Calculated properties

ωB97X-D3(BJ) run on gas-phase proton-transfer reaction SnCl2 + CH3CH2OH → Sn(CH3CH2O)Cl + HCl finished: length of the new tin–oxygen bond in the first reaction product = 1.95 Å, Sn–O Mayer bond order in the first product (new bond) = 0.98, q_Sn (Hirshfeld, product 1) = 0.50 e, H-Cl bond length in the second product (bond formed by the reaction) = 1.28 Å, Mayer bond order of the new H-Cl bond in the second product = 0.99